{"compound": "Bi2ZnZrO6", "space_group": "R3, no. 146", "system": "Al on the Zn site (Al_Zn)", "method": "r²SCAN with HSE06 band edges", "spectral width of the emission at T = 300 K (h⁺ capture, initial q = 0) [eV]": 0.70}
{"compound": "AgInGeTe4", "space_group": "I-4, no. 82", "system": "Ge antisite on the In site (Ge_In)", "method": "r²SCAN+rVV10 with HSE06 band edges", "zero-phonon line energy E_ZPL for capture of a hole by the defect with charge 0 [eV]": 0.76, "Franck–Condon shift for hole capture at charge 0 [eV]": 0.27, "mean energy of the phonons coupled to hole capture by a centre of charge 0 [meV]": 13, "Huang–Rhys factor S (lower bound, hole capture, q = 0)": 20.7, "classical barrier for nonradiative hole capture in charge state 0 [eV]": 0.23, "emission maximum assuming radiative hole capture by a center of charge 0 [eV]": 0.50}
{"compound": "Ba2RhO4", "space_group": "I4/mmm, no. 139", "system": "(110) surface, terminated by a half layer of O over Ba2RhO2", "method": "r2SCAN meta-GGA", "outward displacement of the outermost O atoms relative to the slab centre [Å]": -0.17}
{"compound": "CaBiCr2O8", "space_group": "I-4m2, no. 119", "system": "(110) surface, terminated by 2 O over BiCr", "method": "r2SCAN meta-GGA", "electron work function [eV]": 5.47}
{"compound": "enargite-type Cu3SbS4", "system": "(110) surface, terminated by CuS over S", "method": "r2SCAN meta-GGA", "outward displacement of the outermost Cu atoms relative to the slab centre [Å]": -0.57, "outward displacement of the outermost S atoms relative to the slab centre [Å]": 0.03}
{"compound": "Ba3CaRu2O9", "space_group": "P-3m1, no. 164", "system": "(01-11) surface, terminated by O over Ba3O, from the bulk band edges", "method": "r2SCAN meta-GGA", "EA [eV]": 2.29}
{"compound": "Cu2Ga2Se3S", "space_group": "C2, no. 5", "system": "S-site vacancy (V_S)", "method": "r²SCAN with HSE06 band edges", "number of unpaired spins in charge state 0": 0.00, "number of unpaired spins in charge state -1": 1, "number of unpaired spins in charge state -2": 0.00}
{"compound": "BaAu2GeSe4", "space_group": "I222", "system": "(010) surface, ending in 2 Se over BaAu2Ge, from the bulk band edges", "method": "r²SCAN+rVV10", "VBM depth below vacuum [eV]": 5.13}
{"compound": "SrSiO3", "space_group": "P212121", "system": "(001) surface, ending in O over Sr", "method": "r2SCAN meta-GGA", "computed forbidden gap width at the crystal surface [eV]": 4.83}
{"compound": "aluminium nitride (AlN)", "system": "Ge on the Al site neighboring Zr on the Al site (Ge_Al–Zr_Al)", "method": "HSE06 hybrid DFT", "remark": "the host may rearrange around Ge_Al–Zr_Al(-2)", "ε(-/2-) − Ev [eV]": 5.27, "Ec − ε(-/2-) [eV]": 0.33}
{"compound": "W(S1−xOx)2 (x = 0.128)", "space_group": "R3m, no. 160", "system": "substitutionally disordered alloy", "method": "HSE06 hybrid DFT", "computed electronic band gap [eV]": 1.67}
{"compound": "1T-zirconium(IV) selenide", "system": "Se-site vacancy (V_Se)", "method": "r²SCAN+rVV10 with HSE06 band edges", "remark": "further charges may be stable", "ε(2+/+) − Ev [eV]": 0.93, "Ec − ε(2+/+) [eV]": 0.03, "ε(+/0) − Ev [eV]": 0.96, "Ec − ε(+/0) [eV]": 0.01}